| Compound | Space group | Method | Cell parameter a [angstrom] | Lattice parameter c [angstrom] |
|---|---|---|---|---|
| tetragonal AuGe₅Y₈ | #82 | r²SCAN | 8.826 | 8.910 |